Computed values

1. amorphous InGaZnO₄ surface carrying 6.9 × 10¹⁴ OH/cm², band of the Ga-O stretch of OH bonded to Ga (the higher in wavenumber of 2 such; one mode per cell) at the reacting site before the step O-H* + HfCl4 → O-HfCl3* + HCl, supercell cross-section 1.2 nm²: PBEsol (remark: not checked against measurements; one small patch, and a learned potential made the glass; rough, from few k-points) integrated IR absorption intensity per cell, summed over both in-plane polarisations 82 km/mol
2. Cr at the [11̄00](112̄1) STGB in hcp Ru (tilt axis [11̄00], boundary plane (112̄1)), solute coverage of one atom per 0.84 nm²: r²SCAN (remark: this method missed its lab check) solute binding energy at the most stable site relative to a substitutional site in bulk Ru, negative if bound -0.24 eV
3. orthorhombic TiSi₂ [Cmcm], vacancy-mediated Ta diffusion, on the Ti site, paired with a V_Ti, axes a < c < b, rich limits from the pure elements or spontaneous vacancy formation, competing phases ignored: r²SCAN (remark: this method missed its lab check; an upper bound; diffusion in real samples may be far faster) activation energy of diffusion with equilibrium vacancies, Ti-rich 8.04 eV, activation energy of diffusion with equilibrium vacancies, Si-rich 6.62 eV
4. α-quartz SiO2 [P3221], Cd on Si's site, charge +2, spin 2, about C2 symmetry, nucleus: O with 2 Si at 1.59 to 1.63 Å, 2.49 Å from the atom with the most spin, mean of 2 alike: r2SCAN on HSE06 geometries (remark: a lower, rearranged state exists; the ground state is unsure; in a test radical the isotropic part was over 25% off the all-electron value) ¹⁷O isotropic hyperfine coupling constant -3.04 MHz, ¹⁷O anisotropic hfi parameter (A∥ − a)/2 -4.00 MHz
5. reaction Al(iPr-amd)(CH3)* → Al(iPr-amd)* + CH3* on Al-terminated Ni2Al3(10-11), iPr-amd: N,N'-diisopropylacetamidinate: harmonic transition-state theory on optB88-vdW//rev-vdW-DF2 (remark: the same calculation in rev-vdW-DF2 missed its lab check on barriers; a much lower path may exist) log10(k1/s⁻¹), forward step, T = 200 °C 2.2, log10(k1/s⁻¹), forward step, T = 300 °C 4.5, log10(k1/s⁻¹), forward step, T = 400 °C 6.2, log10 of the reverse rate coefficient in s⁻¹ per surface site at 300 °C, for unit coverages of the reacting species 6.8
6. H₂ on Si-terminated Mo₃Si(110) with 8.9 Cl atoms per nm² preadsorbed, cell cross-section 1.35 nm^2: rev-vdW-DF2 (remark: this method missed its lab check on clean surfaces) E_ads (negative if bound) -0.05 eV
7. SiOₓ glass (x = 1.75, simulated as Si₄₀O₇₀), reaction Si-O + H2 → Si-H + H-O of one molecule with one Si-O bond, at one 1.65 Å bond picked for a low transition state, with the attacked Si bonded to 3 O and 1 Si, and the leaving O to 2 Si at an angle of 135° to the bond, before the molecule comes: r2SCAN+rVV10 (remark: the glass is a bond-switching model) partial charge of the attacked silicon from Bader analysis 2.45 e, AIM charge on the departing oxygen atom -1.64 e
8. hydroxylated (001) surface of monoclinic HfO₂ with 7.6 bridging OH groups per nm², C atom (bonded to H and 2 C; one of 3 alike) of intact adsorbed HfCp(NMe2)3, adsorbate coverage of 0.95 per nm²: r2SCAN+rVV10 (remark: partly dissociated, with a bond stretched by over 18%; at best metastable, as a reacted form is lower) d_C-H 1.08 angstrom, shortest C–C bond length 1.39 angstrom, length of the longest carbon–carbon bond 1.41 angstrom, vertical position with respect to the top non-H surface atom prior to adsorption 2.4 angstrom